A (0001)-oriented film of Al₂Mg (approximately 7 Å thick, {111} in cubic notation, with indium replacing the outermost aluminum) was studied in GGA-PBEsol, where its near-Fermi-level density of states (DOS, window half-width ≈ 0.2 eV) equals 0.500 states/eV per atom.
Within optB88-vdW, a (100)-oriented film of indium monobismuthide (~7 Å thick, outermost Bi replaced by Sb) is found to have a near-Fermi-level density of states (DOS, window half-width ≈ 0.2 eV) of 0.586 states/eV per atom.
BeAu in P2₁3, no. 198 was studied in GGA-PBEsol, where its near-Fermi-level density of states (DOS, window half-width ≈ 0.2 eV) equals 0.257 states/eV per atom.
Within GGA-PBEsol, a (11-20)-oriented surface of PtSeTe in P3m1, no. 156 (9.8 Å thick film) is found to have a near-Fermi-level density of states (DOS, window half-width ≈ 0.2 eV) of 0.290 states/eV per atom.
Within GGA-PBEsol, the (111) surface of L12 Fe3Ni in Pm-3m (6.0 Å film) is found to have a near-Fermi-level density of states (DOS, window half-width ≈ 0.2 eV) of 1.170 states/eV per atom, a degree of spin polarisation around EF of -53.59 % and a highest spin magnetic moment among all atomic sites of 2.654 μB.
A (10-10)-oriented surface of AuScGe in P6₃mc, no. 186 (3.7 Å thick film) was studied in r²SCAN, where its near-Fermi-level density of states (DOS, window half-width ≈ 0.2 eV) equals 1.058 states/eV per atom.
A (010)-oriented surface of TiZrSi₂ in Pmc2₁, no. 26 (15.4 Å thick film) was studied in r²SCAN, where its near-Fermi-level density of states (DOS, window half-width ≈ 0.2 eV) equals 0.578 states/eV per atom.
Within AM05, a (100)-oriented surface of MoWSi₄ in C2/m, no. 12 (3.9 Å thick film) is found to have a near-Fermi-level density of states (DOS, window half-width ≈ 0.2 eV) of 1.140 states/eV per atom.